Computed values

Q: What does GGA-PBEsol give for the (001) monoclinic Ga<sub>4</sub>Ru<sub>3</sub> surface in C2/m (4.8 Å film)?
A: The surface energy σ is 1.6 J/m^2.

Q: What does HSE06@PBE give for a two-dimensional (2D) nanosheet of F<sub>2</sub>Zr?
A: The VBM depth below vacuum is 4.4 eV.

Q: What does DFT-LDA give for a Hf-for-Zr substitution (4-fold site) in tetragonal ordered Zr<sub>0.75</sub>Ti<sub>0.25</sub>O<sub>2</sub> in I-42m (1 in 12)?
A: The calculated largest eigenvalue gap in the neighborhood of the Fermi level is 3.297 eV and the calculated ε(lowest unoccupied) − ε(highest occupied) is 3.297 eV.

Q: What does GGA-PBEsol give for In2CS in R3m?
A: The a is 3.795 Å, the cell length c is 19.82 Å, the crystallographic density D<sub>x</sub> is 5.515 g/cc, the average distance from each atom to its closest neighbor is 2.269 Å and the minimum nearest-neighbour distance is 2.151 Å.

Task: estimate the optB86b-vdW result for the (11-20) trigonal AlGaNP surface in P3m1 (5.2 Å film).
Answer: electron affinity 4.4 eV

Task: estimate the rVV10 result for a two-dimensional (2D) nanosheet of ordered Bi<sub>2</sub>S<sub>1.5</sub>Se<sub>1.5</sub>.
Answer: a 4.112 Å, lattice parameter b 11.36 Å, average distance from each atom to its closest neighbor 2.757 Å, thickness between the outermost atoms 11.22 Å and mean bond length at the Bi site for 3-fold coordination 2.790 Å

Task: estimate the GGA-PBE result for a S-for-N substitution (next to 3 Al and 1 Ga) in rhombohedral Al<sub>3</sub>As<sub>2</sub>GaN<sub>2</sub> in R3m (1 in 8) (remark: doubtful: it includes the strain energy of another functional's geometry).
Answer: substitution energy E<sub>sub</sub> -0.5 eV

Task: estimate the PET-OMat-S (machine-learned potential) result for a neutral Ga interstitial in Ga3AlAs4 in R3m (32-atom cell, from the pure elements).
Answer: energy of formation 2.3 eV

Q: What does GGA-PBEsol give for tetragonal HfO<sub>6</sub>Pb<sub>2</sub>Zr in P4mm?
A: The a is 4.109 Å, the cell length c is 4.210 Å, the crystallographic density D<sub>x</sub> is 9.113 g/cc, the average distance from each atom to its closest neighbor is 2.130 Å, the mean bond length at the Hf site for 6-fold coordination is 2.077 Å and the mean bond length at the Zr site for 6-fold coordination is 2.092 Å.

Task: estimate the DFT-LDA result for the (100) tetragonal HfO<sub>6</sub>Sr<sub>2</sub>Ti surface in I4/m (11.1 Å film).
Answer: surface energy σ 1.4 J/m^2

Task: estimate the HSE06@PBE result for the (10-10) rhombohedral BaCP<sub>2</sub> surface in R-3m (7.5 Å film).
Answer: electron affinity 3.2 eV

Task: estimate the GGA-PBEsol result for monoclinic MoSTe<sub>7</sub>W<sub>3</sub> in Pm (remark: doubtful: it includes the strain energy of another functional's geometry).
Answer: formation energy per atom -0.2 eV per atom

Task: estimate the revPBE result for a neutral O interstitial in WMoN2 in P63/mmc (32-atom cell, from the pure elements) (remark: doubtful: it includes the strain energy of another functional's geometry).
Answer: energy of formation 3.0 eV

Q: What does r²SCAN give for a neutral Te monovacancy (next to 2 Li, 3 Ta and 7 Te) in monoclinic AgLiTa<sub>2</sub>Te<sub>6</sub> in C2/m (30-atom cell)?
A: The mean density of states in a window of roughly ±0.4 eV centred on E<sub>F</sub> is 0.269 states/eV per atom.

Q: What does DFT-LDA give for the (100) surface of SnSi5 in I-4m2 (5.9 Å film, hydrogen-capped)?
A: The calculated band gap is 1.0 eV.

Task: estimate the optB86b-vdW result for the (110) rocksalt CZr surface in Fm-3m (5.0 Å film) (remark: doubtful: it includes the strain energy of another functional's geometry).
Answer: surface energy σ 3.7 J/m^2
Experimentally, CZr (Fm-3m) has a mean surface energy of 0.9 J/m².